DFT results

Within DFT (r2SCAN), ScFe2Si2 (space group Pbcm, No. 57) is found to have a hole mass (along c) of 0.42 m_e, a hole mass (along b) of 0.85 m_e and a hole mass (along a) of 1.4 m_e.

Within DFT (r2SCAN), FrGdO2 (space group P6_3/mmc, No. 194) is found to have a hole mass (in the ab plane) of 5.1 m_e and a hole mass (along c) of 1.3 m_e.

Within r²SCAN+rVV10, TlRhCl6 (space group C2) is found to have a hole mass (at 8° from the normal to the bc plane) of 1.2 m_e, a hole mass (at 8° from c) of 1.9 m_e and a hole mass (along b) of 32 m_e.

Within DFT (r2SCAN), Sc2Pt2SbAs (space group Pm, No. 6) is found to have a hole mass (along b) of 0.29 m_e, a hole mass (at 17° from the normal to the ab plane) of 0.33 m_e and a hole mass (at 17° from a) of 0.37 m_e.

Cs2AgU2S6 (space group C2/m, No. 12) was studied in r²SCAN+rVV10, where its hole mass (along a) equals 0.60 m_e and its hole mass (along b) equals 1.0 m_e.

layered antiperovskite Na4OI2 was studied in DFT (r2SCAN), where its hole mass (in the ab plane) equals 4.8 m_e and its hole mass (along c) equals 26 m_e.

Within DFT (r2SCAN), NaGdPd2F8 (space group I422, No. 97) is found to have a hole mass (in the ab plane) of 23 m_e and a hole mass (along c) of 10 m_e.

Within r²SCAN+rVV10, YBr3 (space group R-3, No. 148) is found to have a hole mass (in the ab plane) of 3.6 m_e and a hole mass (along c) of 0.67 m_e.

C8H6CrO3 (space group P2_1/c, No. 14) was studied in r²SCAN+rVV10, where its hole mass (along b) equals 16 m_e and its hole mass (at 13° from the normal to the bc plane) equals 28 m_e.

Within r²SCAN+rVV10, Li2CaPuCl8 (space group P-1, No. 2) is found to have a hole mass (at 17° from [101]) of 3.3 m_e, a hole mass (at 9° from [10−1]) of 12 m_e and a hole mass (at 11° from the normal to the ac plane) of 40 m_e.

Within DFT (r2SCAN), RaNi2S4 (space group P2_1/m, No. 11) is found to have a hole mass (at 6° from a) of 2.4 m_e, a hole mass (along b) of 2.8 m_e and a hole mass (at 6° from the normal to the ab plane) of 5.0 m_e.

BaCa2MgSi2O8 (space group P-3m1, No. 164) was studied in DFT (r2SCAN), where its hole mass (in the ab plane) equals 1.7 m_e and its hole mass (along c) equals 12 m_e.